{"compound": "LaTcRhSi2", "space_group": "I-4m2", "method": "DFT-r2SCAN", "interband ε2 (0.5 eV)": 45, "interband ε2 (0.75 eV)": 28, "interband ε2 (1 eV)": 17, "interband ε2 (1.25 eV)": 13, "interband ε2 (1.5 eV)": 14, "interband ε2 (2 eV)": 22}
{"compound": "LaMgAl11O19", "space_group": "P63mc", "method": "DFT-r2SCAN", "shear modulus [GPa]": 120, "Young's modulus [GPa]": 301, "Poisson ratio": 0.26, "density [g/cm³]": 4.25, "hydrostatic bulk modulus [GPa]": 203, "universal anisotropy index": 0.09, "experiment": "LaMgAl11O19 (hexagonal, P63/mmc): density = 4.18 g/cm³ (single crystal); LaMgAl11O19 (magnetoplumbite, P63/mmc): Young's modulus = 304 GPa"}
{"compound": "Cu4AgAu7", "space_group": "P-1", "method": "DFT-r2SCAN", "energy of formation [eV per atom]": -0.02}
{"compound": "Ca2(SO3)(SO4)", "space_group": "P-1", "method": "DFT-r2SCAN", "nearest neighbours (S–O) [Å]": 1.47, "nearest neighbours (Ca–O) [Å]": 2.32}
{"compound": "Sr3CaCu4O8", "space_group": "Pmmm", "method": "DFT-r2SCAN", "energy of formation [eV per atom]": -1.94}
{"compound": "Sr2SiO4", "space_group": "P21/m", "method": "DFT-r2SCAN", "electron mass (along b) [m_e]": 0.42, "electron mass (at 4° from the normal to the bc plane) [m_e]": 0.49, "electron mass (at 4° from c) [m_e]": 0.53}
{"compound": "Pu5Ir3", "space_group": "I4/mcm", "method": "DFT-r2SCAN", "resistivity times mean free path along worst axis [×10⁻¹⁶ Ω m²]": 40.5}
{"compound": "Pa2FePt3Si4", "space_group": "P-4m2", "method": "DFT-r2SCAN", "resistivity times mean free path along worst axis [×10⁻¹⁶ Ω m²]": 51.2}
{"compound": "Ca3Pd4In4", "space_group": "Immm", "method": "DFT-r2SCAN", "states at the Fermi level per eV per atom of its element (Ca 3d)": 0.28, "states at the Fermi level per eV per atom of its element (Pd 4d)": 0.19, "states at the Fermi level per eV per atom of its element (In 5s)": 0.076, "states at the Fermi level per eV per atom of its element (In 5p)": 0.58}
{"compound": "MnAl3", "space_group": "I4/mmm", "method": "DFT-r2SCAN", "volume [Å³ per atom]": 14.4}
{"compound": "TiTaB2", "space_group": "Amm2", "method": "DFT-r2SCAN", "volume [Å³ per atom]": 10.9}
{"compound": "LaMnCrO6", "space_group": "P-31c", "method": "r2SCAN+U", "hole mass (in the ab plane) [m_e]": 9.9, "hole mass (along c) [m_e]": 2.6}